Computed values

crystal  symmetry  system  functional  remark  result
LuBiO4  C2/c, No. 15  -  DFT (r2SCAN)  -  Lu-site bond length averaged over the 8 nearest neighbours 2.330 Å
La4Rh4PbSi3  I4mm  on the lattice of Y4Rh4PbSi3  r²SCAN+SOC  -  calculated VBM–CBM gap 0.0 eV
CaPtAl  P4/nmm, No. 129  -  DFT-PBEsol  without LO-TO splitting  ω_max(Γ) 321 cm-1
Sn4Se3S3  P2/m, No. 10  -  hybrid DFT (HSE06)  -  calculated VBM–CBM gap 0.0 eV